Calculated properties

Within r2SCAN meta-GGA, Zn2RhIr3S8 in P-43m is found to have a volume of 18 Å³/atom. TbH3 in Fm-3m was studied in r2SCAN meta-GGA, where its density equals 7.77 g/cm³, its energy above competing phases equals 78 meV/atom and its states at Fermi level equals 0.06 per eV per atom. As measured, TbH3 (hexagonal, P-3c1) has a density of 6.81 g/cm³. Within r2SCAN meta-GGA, ordered AgGa$_{0.5}$Al$_{0.5}$O$_{2}$ in R-3m, No. 166 is found to have a volume of 11 Å³/atom. Within r2SCAN meta-GGA, In$_{2}$NbO$_{5}$ in P1, No. 1 is found to have an energy of formation of -2.2 eV/atom.